First-principles data

Calculations on gaseous AlBr3(OMe2)⁺ (doublet, cation of: tribromo(dimethyl ether)aluminium) with ωB97X-D3(BJ) yield a shortest center-to-ligand Al-Br distance of 2.196 Å, a center-to-ligand d_max(Al–Br) of 2.325 Å, a distance between the aluminum and oxygen atoms of 1.832 Å, a smallest ∠(Br–Al–Br) of 77 degrees, a maximum Br-Al-Br angle of 123 degrees and a smallest angle subtended at aluminum by its bromine and oxygen neighbours of 108 degrees.

Calculations on the reaction [C8H17S]* + MoCl5 → Cl* + [C8H17S]MoCl4* at a full inhibitor layer of 1-octanethiol (bound by OctSH → C8H17S* + ½ H2; 5.9 per nm²), less one molecule per cell, on bare molybdenum(110) (at a gas pressure of 10 Pa, in a 1.54 nm² simulation cell) with transition-state theory on r²SCAN+rVV10 (remark: not checked against measurements; each molecule is taken to wait as the bound ion; from a constrained structure, not a true saddle; the adsorbed precursor is ionized, so this holds only at about one per cell; the rate leaves out the wait in a deeper state, so may be far too fast; the reference layer relaxed to a lower form; the top may be a constrained point on the way into the layer; with estimated vibrations) yield an Ea(from adsorbed state, 400 °C) in the Arrhenius rate law of 1.08 eV, a log10 of the prefactor of the reaction from the adsorbed state in s⁻¹ at 400 °C of 12.2 and a log k (base 10, k in s⁻¹) for the surface reaction from the adsorbed state at 400 °C of 4.1.

Calculations on the gas-phase reaction MoCpH(CO)3 → MoH(CO)3 + Cp with PBE0-D3(BJ) (remark: not checked against measurements) yield a BDE at 298 K of 484.1 kJ/mol and a ΔS(298 K, 1 bar) for the reaction of 213 J/(mol K).

Calculations on [Ti(OH)₄(H₂O)₂](aq) + C₃H₆O₃ ⇌ [Ti(C₃H₄O₃)(OH)₂(H₂O)₂](aq) + 2 H₂O (ligand, in any protonation state: L-lactate) with ωB97M-V/SMD//B3LYP-D4 with 12 explicit outer waters plus a DLPNO-CCSD(T) correction found without them (remark: not checked against measurements, and ωB97M-V/SMD's mean absolute error on binding constants is 1.8 log units) yield a log10 equilibrium constant (25 °C) of 16.0.

With r²SCAN+rVV10, we obtain for zinc blende AlN with Si on 6.25% of the cation sites and compensating vacancies on 2.08% of the cation sites (stress-free, one quasi-random Al44Si3N48 cell) an average Bader charge of Al of 2.49 e, an average Bader charge of Si of 3.14 e and an average Bader charge of N of -2.48 e.

Calculations on the gas-phase dissociation CuCl(CNMe) → Cu(CNMe) + Cl (CNMe: methyl isocyanide) with B2GP-PLYP-D3(BJ)//ωB97X-D3(BJ) (remark: not checked against measurements) yield an energy required to break the bond at T = 0 K of 5.29 eV.

With r²SCAN+rVV10, we obtain for antipolar orthorhombic Pbca HfO₂ with a manganese cation fraction of 6.25% and a compensating oxygen-vacancy concentration of 3.12% of O sites (zero pressure, one Hf₃₀Mn₂O₆₂ SQS) an effective coordination number (ECN) of Mn of 5.5, an average first-shell bond length of Mn of 2.174 Å, an effective coordination number (ECN) of Hf of 6.7, an average first-shell bond length of Hf of 2.126 Å, an effective coordination number (ECN) of O of 3.4 and an average first-shell bond length of O of 2.127 Å.

With r²SCAN on r²SCAN+rVV10 geometries, we obtain for an O atom (in a molecule with no bond to the surface; bonded to H and C; donating an H bond to O) of intact adsorbed HCOOH on hydroxylated α-Al₂O₃(0001) surface with 15.3 bridging OH groups per nm² (surface concentration Γ = 0.73 nm⁻²) an O Bader charge (ground state) of -1.27 e, a Bader charge of O with the core hole (hole charge included) of -0.72 e and a Bader electrons gained by the adsorbate upon core-hole creation (overestimates the charge transfer) of 0.13.

With r²SCAN with HSE06 band edges, we obtain for a substitutional Gd impurity at the Al site in CuAu-ordered Ga₀.₅Al₀.₅As in P4̄m2, #115 (ordered phase of the alloy, optimal growth conditions for incorporation, chemical potentials of -2.7 eV (Gd) and -0.34 eV (Al) relative to their elemental references) (remark: the defect may not keep this charge in a larger cell; the guest's 4f shell is frozen; not checked against measurements) a formation energy in the -1 charge state with the Fermi level at the valence band maximum of 4.76 eV.

With PBEsol on r²SCAN geometries, we obtain for vacancy-mediated migration of Mo in niobium (Nb) in Im3̄m, #229 (substitutional on the Nb site, paired with V_Nb) (remark: the same calculation in r2SCAN missed its lab check on differences between solutes) an intrinsic diffusion activation energy (equilibrium vacancies) of 4.01 eV and an activation energy of diffusion at a fixed vacancy concentration of 1.15 eV.

Calculations on a substitutional In impurity in diamond-cubic germanium (charge state -1, free-carrier scattering neglected, defect concentration 1 × 10²⁰ cm⁻³) with HSE06 (partly with r²SCAN force constants) + T-matrix and Boltzmann transport (remark: the same calculation in r2SCAN missed its lab check on dopants that give free carriers) yield a phononic thermal conductivity kph at 200 K of 69.9 W m⁻¹ K⁻¹, a phononic thermal conductivity kph at 400 K of 36.5 W m⁻¹ K⁻¹ and a phononic thermal conductivity kph at 600 K of 24.8 W m⁻¹ K⁻¹.

Calculations on a substitutional Ir impurity at the Si site in sinoite (disilicon dinitride oxide) with r²SCAN with HSE06 band edges yield an E_ZPL (hole capture, initial charge -1) of 3.49 eV, a dFC (hole capture, initial charge state -1) of 0.95 eV, an avg. phonon energy (h⁺ capture at q = -1) of 78 meV, a classical barrier for nonradiative hole capture in charge state -1 of 1.71 eV and a photoluminescence linewidth at 300 K for recombination of a valence-band hole with the defect in charge state -1 of 0.67 eV.

With rev-vdW-DF2, we obtain for Ag in place of one Al atom 2.2 Å below the Al/Rh-terminated RhAl(110) surface (remark: this method missed its lab check on pure metals) a formation energy of substitutional Ag on the Al site (referenced to the elemental solids) of 2.99 eV and a segregation energy relative to the equivalent site 4.3 Å below the surface (negative if this site is favored) of 0.23 eV.

With B2GP-PLYP-D3(BJ)//ωB97X-D3(BJ), we obtain for the gas-phase dissociative ionization e⁻ + InMe(acac) → In(acac)⁺ + CH3 + 2 e⁻ (acac: acetylacetonato) (remark: not checked against measurements) a reaction threshold energy from thermochemistry at 0 K of 8.47 eV.

With transition-state theory with Eckart tunneling on ωB97M-V//ωB97X-D3(BJ), we obtain for the protonolysis channel of the gas-phase TiF₄ + (CH₃)₃CNH₂ reaction leading to Ti((CH₃)₃CNH)F₃ + HF (remark: this method missed its lab check on rates) a base-10 logarithm of the limiting high-pressure rate constant k∞ in cm³ molecule⁻¹ s⁻¹ at 100 °C of -23.6, a base-10 logarithm of the limiting high-pressure rate constant k∞ in cm³ molecule⁻¹ s⁻¹ at 200 °C of -21.7, a base-10 logarithm of the limiting high-pressure rate constant k∞ in cm³ molecule⁻¹ s⁻¹ at 300 °C of -20.4 and a base-10 logarithm of the limiting high-pressure rate constant k∞ in cm³ molecule⁻¹ s⁻¹ at 400 °C of -19.5.

Calculations on the etch step CHF3(g) → CHF (on 1 N) + 2 F (each on 1 Si), with the surface's Si-N parted (CHF3 breaking its C-F bond) on bare (0001) surface of β-Si₃N₄ (1.50 nm² supercell) with HSE06-D3(BJ)//r²SCAN+rVV10 (remark: the surface is metastable, as it has a lower form) yield a theoretical HOMO–LUMO gap of the thin slab before the step, including surface states of 3.77 eV, an energy of the highest occupied state of the initial slab, referenced to vacuum of -6.76 eV, a position of the slab's lowest empty level prior to reaction, with the vacuum level set to zero of -2.99 eV, a theoretical electronic band gap of the thin slab in the transition structure, with surface states included of 1.32 eV and a theoretical band gap of the thin slab with adsorbed products, including surface states of 2.72 eV.